Calculated properties

We ran DFT (PBEsol) on substitutional Al on Co sites at the CoSi(001)/TiN(111) interface (B20 CoSi, Ti-terminated TiN) (Γ = 1/1.15 atoms/nm², 6:15 interface supercell, twisted by 0°, TiN lattice strained 1.5% and -2.4%) (remark: not checked against measurements; an idealized interface, with no sites tried inside the TiN; the interface was relaxed in a higher electronic state) and found that its segregation energy from a substitutional site in bulk CoSi (negative if bound) (most stable site) is -1.35 eV. We ran hybrid DFT (HSE06) on a near-interface Ga dangling bond (three N neighbours) with an extra O, Al2O3 on Al0.25Ga0.75N(0001) (Ga-face Al0.25Ga0.75N(0001)/Al2O3, interface no. 1, 0.8 Å on the Al0.25Ga0.75N side) (remark: one site in one model; the passivant also bonds to other atoms) and found that its net spin moment (charge state -1) is 0.00 μB, its length of the O atom's shortest bond, to Ga (charge state -1) is 1.831 Å and its intrinsic atomic orbital (IAO) charge of the O atom (charge state -1) is -0.85 e. We ran HSE06 ΔSCF on r2SCAN+rVV10 geometries on a surface Ga atom (bonded to 3 N, and to O of the adsorbate; 0.1 Å below the adsorbate-free surface's top heavy atom) beside intact adsorbed H2O2 on bare GaN(10-10) (coverage 1.01 per nm²) (remark: its lab check passed, but had no case like this; at best metastable, as a reacted form is lower) and found that its core-level Ga 2p3/2 binding-energy shift (relative to the substrate's own line) is 0.53 eV. When an As vacancy paired with Si incorporated on the As sublattice in zinc-blende GaAs (space group F-43m) (charge +1, spin 1/2, about Cs symmetry, nucleus: Ga with 4 As at 2.45 to 2.47 Å, 4.02 Å from the atom with the most spin, mean of 2 alike) is calculated with r2SCAN on HSE06 geometries (remark: this charge is never the stable one), the net spin on the atom (in its Voronoi cell) is 0.016 electrons. We ran ωB97M-V/SMD//B3LYP-D4 on the third transition state in the aqueous cleavage of the Ge-Ge bond of Ge(OH)2F-GeH3 (a cluster model of germanium) by HF (3 further explicit waters, etchant at 1 mol/L, associative path; at this point: 2 H transfers) and found that its intrinsic atomic orbital charge on the central Ge is 1.89 e and its intrinsic atomic orbital charge on the leaving Ge is -0.17 e. We ran binary-encounter-Bethe (BEB) theory on G0W0 levels//ωB97X-D3(BJ) on gaseous PMe2 (name: dimethylphosphorus) (remark: not checked against measurements) and found that its electron-impact ionization rate coefficient (Maxwellian electrons, kT = 2 eV) is 4.6e-16 m³/s, its electron-impact ionization rate coefficient (Maxwellian electrons, kT = 3 eV) is 3.1e-15 m³/s, its electron-impact ionization rate coefficient (Maxwellian electrons, kT = 5 eV) is 1.7e-14 m³/s and its electron-impact ionization rate coefficient (Maxwellian electrons, kT = 10 eV) is 8.1e-14 m³/s. We ran hybrid DFT (HSE06) on Cr on Ti's site in rutile TiO2 (space group P42/mnm) (net spin 2 μB at charge 0 and 3 μB at charge -1) (remark: depends on the cell's size; the host also self-traps holes; such barriers missed their lab check, and real ones can be far lower) and found that its classical capture barrier from the configuration-coordinate curves (hole capture at charge -1) is 0.00 eV and its Marcus capture barrier (hole capture at charge -1) is 0.00 eV. When the reaction Sc(Me-amd)(Cp)* → Sc(Cp)* + Me-amd* on Sc/Si-terminated ScSi(010) (axes c < a < b) (Me-amd: N,N'-dimethylacetamidinate) is calculated with optB88-vdW//rev-vdW-DF2 (remark: this method puts whole depositions too far uphill), the reaction energy (each species adsorbed separately) is 1.40 eV. When Sn incorporated on the Ge sublattice in ordered GeSe0.75S0.25 (space group P-1) (chemically ordered alloy, 2i position bonded to 1 sulfur and 2 selenium atoms at 2.53 Å on average, referenced to the pure elemental phases) is calculated with r2SCAN+rVV10 with HSE06 band edges (remark: not checked against measurements), the formation energy with Fermi level in mid gap is -0.50 eV and the most stable charge with Fermi level in mid gap is 0.00 e. When the dissociation of adsorbed CCO to adsorbed CO and C on the Mo(321) surface with atomic oxygen preadsorbed at a coverage of 18.9 nm⁻² (supercell area of 1.11 nm²) is calculated with r2SCAN+rVV10//rev-vdW-DF2 (remark: not checked against measurements; the surface itself rearranges; the layer rearranges into a lower form than its reference; an adsorbed state may be short-lived; the layer rearranges into a higher form than its reference, and a lower one may exist; the layer has a lower arrangement that the search missed; may include a further rebuilding of the surface), the reaction energy (each species adsorbed separately) is -1.85 eV. We ran ωB97X-D3(BJ) on the gas-phase abstraction Rh(acac)(cod) + CH3 → Rh(cyclo[CH2CH2CHCHCH2CHCHCH])(acac) + CH4 (acac: acetylacetonate, cod: 1,5-cyclooctadiene) and found that its Hirshfeld charge on the Rh in the first product is 0.35 e, its C-H distance (new bond in the second product) is 1.10 Å, its C-H Mayer bond order (new bond in the second product) is 1.00 and its Hirshfeld charge on the C in the second product is -0.17 e. We ran ωB97M-V/C-PCM//B3LYP-D4 on the aqueous oxidation of the Ge-H bond of GeH3-H by H2O2 with NH3 (3 further explicit waters, etchant at 1 mol/L, its parts already together, one-step oxidation) (remark: this method missed its lab check) and found that its Gibbs energy of the reactant complex relative to the separated reactants (25 °C) is 34.3 kJ/mol and its Gibbs energy of the product complex relative to the separated reactants (25 °C) is -328.6 kJ/mol. We ran DFT (r2SCAN) on an O atom (bonded to 3 In; 1.88 Å from the defect) at interstitial H (charge +1; as a hydroxyl; nearest metals In at 2.6 Å, In at 2.8 Å, In at 2.9 Å, In at 2.9 Å and In at 3.1 Å) in amorphous In-Zn oxide (In:Zn = 5:1) (remark: such values missed their lab check; a learned potential made the glass) and found that its quadrupole coupling C_Q of ¹⁷O is 4.00 MHz and its field-gradient asymmetry η is 0.34. When F at an interstitial site paired with Ti incorporated on the Zr sublattice in monoclinic ZrO2 (space group P21/c) (minimum-energy configuration at every charge state) is calculated with DD-r2SCAN (remark: not checked against measurements), the lowest principal value of the elastic dipole (positive if it expands the crystal) (charge -1, Fermi level at the valence band top) is -7.3 eV, the middle principal value of the elastic dipole (positive if it expands the crystal) (charge -1, Fermi level at the valence band top) is -4.7 eV and the highest principal value of the elastic dipole (positive if it expands the crystal) (charge -1, Fermi level at the valence band top) is -0.4 eV. When solid C7H16BN (SMILES [BH3-][N+]12CCC(CC1)CC2) (molecular crystal, P213, Z = 4 (primitive cell)) is calculated with PBE0-D4//rev-vdW-DF2 (remark: the same calculation in rev-vdW-DF2 missed its lab check on differences between like compounds; melting and decomposition are ignored), the log10 of the vapor pressure in Pa (25 °C) is 0.7, the log10 of the vapor pressure in Pa (75 °C) is 2.6, the log10 of the vapor pressure in Pa (125 °C) is 4.1, the log10 of the vapor pressure in Pa (175 °C) is 5.2 and the sublimation temperature at a vapor pressure of 1 Torr is 334 K. When a Ga atom (bonded to 4 O; to 5 O without the defect; 2.92 Å from the defect) at an O vacancy (charge 0; the missing O was bonded to 3 Ga; nearest metals Ga at 1.5 Å, In at 2.2 Å, Ga at 2.8 Å, Ga at 2.9 Å and Ga at 3.4 Å) in a-In-Ga-O (cation ratio In:Ga = 1:2) is calculated with LAK on r2SCAN geometries (remark: such values missed their lab check; a learned potential made the glass), the quadrupole coupling C_Q of ⁷¹Ga is -26.2 MHz. When the splitting of surface-bound SiH2I2 into adsorbed SiHI2 and one hydrogen adatom on the silicon-terminated (112) face of tetragonal MoSi2 precovered with 5.6 iodine atoms per square nanometer (supercell area of 1.24 nm²) is calculated with rev-vdW-DF2 (remark: this method missed its lab check on clean surfaces' barriers; the barrier may be far too high, as the path may not begin at the reactant's lowest pose; the surface itself rearranges; the layer rearranges into a higher form than its reference, and a lower one may exist; the search may have missed a lower arrangement of the layer; the clean surface was searched harder than the layer), the energy of the transition state less that on the clean surface, both relative to the gas is 1.38 eV. When Ir migration by the vacancy mechanism in TaN (space group P-6m2) (on Ta's site, paired with a vacancy of Ta) is calculated with DFT (r2SCAN), the Bader charge of Ir (at the transition state) is 0.25 e, the magnetic moment of Ir (at the transition state) is 0 μB, the relaxation volume (at the transition state) is 0.0 Å³, the shortest Ir-N distance (at the transition state) is 2.16 Å and the shortest Ir-Ta distance (at the transition state) is 2.64 Å. We ran r2SCAN-D4/SMD//B3LYP-D4 on aqueous Ti-O scission with HF2⁻ as the etching species (Ti(OH)F2-OTi(OH)3 cluster for TiO2) (3 additional explicit waters, etchant concentration 1 mol/L, via initial coordination of the entering group to the metal) (remark: this method missed its lab check; the metal has fewer neighbors than in many solids, so may react far more easily than its film; the metal may hold too few waters; ωB97M-V's barriers on metals are below measured ones; forms with a further bridge, which can be much lower, were left out) and found that its Gibbs energy barrier at 25 °C (largest rise from the reactants or any minimum reached first) is 57.6 kJ/mol and its log10 of the Eyring rate per bond in s⁻¹ (25 °C, 1 mol/L of etchant) is 2.7. When the complexation equilibrium [Ce(C2O4)(H2O)6]²⁺ + C2O4²⁻ ⇌ [Ce(C2O4)2(H2O)5] + H2O in water (ligand, in any protonation state: oxalate) is calculated with r2SCAN-D4/SMD//B3LYP-D4 with 12 explicit outer waters (remark: the same calculation in ωB97M-V/SMD missed its lab check; the method's mean absolute error on like measurements is 2.9 log units), the log10 of the binding constant at 25 °C is 9.1. When rocksalt Al0.75Sc0.25N co-doped with 8.33% Si on the cation sublattice and 8.33% C on the anion sublattice (fully relaxed Al32Sc12Si4C4N44 supercell, one special quasi-random structure) is calculated with DFT (r2SCAN) (remark: the same calculation in HSE06 missed its lab check), the calculated band gap (counting any defect levels) is 1.96 eV. We ran r2SCAN+rVV10 on a 3-atom cobalt nucleus on the clean AlN(10-10) surface (most stable isomer lying flat on the surface) and found that its shortest Co-Co distance within the cluster is 2.24 Å, its shortest distance to a surface N atom is 1.91 Å, its net Bader charge on the cluster is -0.23 e, its net Hirshfeld spin moment on the cluster is 5.3 μB and its adhesion energy against the free cluster frozen in this shape (positive if bound) is 5.67 eV. When a W atom (bonded to 5 Se at 2.47 to 2.52 Å; 2.9 Å from the defect's centre; 3.0 Å into the monolayer WSe2 from the other interface) at a Se vacancy with added 2 F (charge -1; spin moment 1 μB; 1.3 Å into the monolayer WSe2 from the interface) in a stack of monolayer WSe2 capped with amorphous HfO2 is calculated with HSE06 ΔSCF on HSE06+D3(BJ) geometries (remark: atoms' shifts narrowly missed their lab check; one small model of the interface; the mean of any spin-split line), the core-level W 4f binding-energy shift (relative to the same atom without the defect) is -0.51 eV. When the reactant complex of the gas-phase ligand exchange AlH(CH3)2 + Si(CH3)3(N(CH3)2) → Al(N(CH3)2)(CH3)2 + SiH(CH3)3 (singlet) is calculated with ωB97X-D3(BJ), the Al-H distance (bond that the reaction breaks) is 1.61 Å, the Al-H Mayer bond order (bond that the reaction breaks) is 0.92, the Si-N distance (bond that the reaction breaks) is 1.82 Å, the Si-N Mayer bond order (bond that the reaction breaks) is 0.84, the Al-N distance (bond that the reaction forms) is 2.07 Å and the Al-N Mayer bond order (bond that the reaction forms) is 0.45.